DFT results

Within r2SCAN+rVV10, a neutral Co vacancy in Co2P (space group I4/mmm) (under +1.5% of biaxial strain in the (001) plane, 24-atom cell, Co-rich) is found to have a ΔE_f of 1.40 eV.
Within revPBE+D3, trigonal MgZnSe₂ (space group #156) is found to have an electron effective mass m* of 0.14 m_0.
A sheet of monoclinic SnPtSe₄ (space group #12) (1-layer-thick film) was studied in r2SCAN+SOC, where its ionization potential (IP) equals 5.75 eV.
Within vdW-DF-cx, the CsCl-type NiMn (110) surface (film thickness 4.1 Å) is found to have a WF of 4.28 eV.
Al3GaO6 (space group Cm) was studied in WC, where its mixing energy relative to Ga₂O₃ and Al₂O₃ in the C2/m structure equals 18.16 meV per atom.
PbAs2O6 (space group P-31m) was studied in PBEsol, where its elastic tensor component C44 equals 46.01 GPa, its max. Γ phonon freq. (computed cell) equals 712.8 cm-1, its Poisson's ratio (Hill) equals 0.296, its longitudinal sound velocity v_l (polycrystalline) equals 5.567 km s⁻¹, its isotropic aggregate V_S equals 2.994 km s⁻¹ and its Debye characteristic temperature from elastic data equals 425.7 K.
cubic titanium (Ti) (space group #225) was studied in PBE, where its density of states N(E) averaged over approximately E_F ± 0.2 eV equals 1.640 states/eV per atom and its ⟨v_F⟩ equals 3.557 10⁵ m/s.
Within PBEsol, the hexagonal Mg₂PtSi (101̄0) surface (space group #194) (film thickness 11.1 Å) is found to have a density of states N(E) averaged over approximately E_F ± 0.2 eV of 0.333 states/eV per atom.